Computed values

- reaction N2H4* → 2 NH2* on Mo(110) precovered with 1.1 PhEt per nm², 1.75 nm² cell, PhEt: ethylbenzene: RPBE//rev-vdW-DF2 (remark: the clean surface's cell may differ in width) difference in gas-referenced transition-state energy between the covered and clean surfaces (covered − clean) 0.25 eV